Computed values

r2SCAN+D3(BJ) gives ruthenium diselenide (No. 12) an average DOS within approximately ±0.4 eV of the Fermi level of 0.309 states/eV per atom. PBEsol+D3 gives the MgCu<sub>2</sub>Se<sub>2</sub> (11-20) surface (No. 166) (3.9 Å film) a valence band maximum below the vacuum level of 5.06 eV. r2SCAN+SOC gives substitutional indium on the antimony site in Hf<sub>6</sub>IrSb<sub>2</sub> (No. 157) (1 in 6) (remark: doubtful: it includes the strain energy of another functional's geometry) an energy of substitution of 1.28 eV. r2SCAN meta-GGA predicts that a neutral Si vacancy (site 1 of 5) in MoSi5C6 (P3m1) (48-atom cell) has an average DOS within approximately ±0.4 eV of the Fermi level of 0.193 states/eV per atom. SCAN+rVV10 gives a neutral P-on-Al antisite in In3AlP2As2 (P3m1) (32-atom cell, from the pure elements) (remark: doubtful: it includes the strain energy of another functional's geometry) an E<sub>f</sub> of 2.86 eV. r2SCAN meta-GGA predicts that SrZnOTe (No. 186) has a calculated direct gap E<sub>g</sub>,dir of 2.480 eV. TM gives a neutral rhodium monovacancy (5-fold site) in BaRh<sub>6</sub>Ge<sub>4</sub> (No. 187) (33-atom cell, from the pure elements) (remark: doubtful: it includes the strain energy of another functional's geometry) an E<sub>f</sub> of 2.28 eV. r2SCAN+SOC predicts that the WRu<sub>5</sub>Al<sub>4</sub> (101) surface (No. 123) (11.7 Å film) has an electron work function of 3.99 eV. HSE06 hybrid DFT predicts that a neutral bromine monovacancy in RbLiAg<sub>2</sub>Br<sub>4</sub> (No. 23) (32-atom cell, from the pure elements) (remark: doubtful: it includes the strain energy of another functional's geometry) has an E<sub>f</sub> of 3.33 eV. rev-vdW-DF2 gives an atomically thin sheet of YHBrI (No. 160) (3 layers) (remark: doubtful) a valence band maximum below the vacuum level of 6.43 eV. OFR2 predicts that Ca4Bi2AsPO12 (Cm) has a calculated band-gap energy of 3.45 eV. r2SCAN+D3(BJ) gives neutral antisite germanium on the iodine sublattice (site 1 of 2) in Sr<sub>4</sub>GeTeI<sub>2</sub> (No. 10) (32-atom cell, from the pure elements) an E<sub>f</sub> of 3.60 eV.